DFT results

crystal & symmetry & case & functional & result & observed \\
\hline
cubic lithium bismuthide & - & - & HSE06@PBE & calculated band gap 0.8 eV & band gap 0.7 eV (thermal gap) \\
InGa5As3Sb3 & P3m1 & +2.4% biaxial strain in the (0001) plane, other dimensions held & PET-MAD-S 1.6 (machine-learned potential) & lowest optical phonon at the zone centre (negative if imaginary) 32.05 cm⁻¹ & - \\